First-principles data

compound	space group	system	functional	remark	result
cubic Sc$_{2}$O$_{3}$	Ia$\bar{3}$	K$_{i}$ defect	HSE06	-	distance from the K atom to its nearest neighbour, O (charge +1) 2.32 Å; distance from the K atom to its nearest neighbour, O (charge 0) 2.32 Å
tetragonal BaTiO3	P4mm	K on Ti's site	r2SCAN	the perfect host is probably unstable at 0 K	distance from the K atom to its nearest neighbour, O (charge +1) 2.38 Å; displacement of the K atom from the lattice site (charge +1) 0.46 Å; distance from the K atom to its nearest neighbour, O (charge -3) 2.27 Å; displacement of the K atom from the lattice site (charge -3) 0.06 Å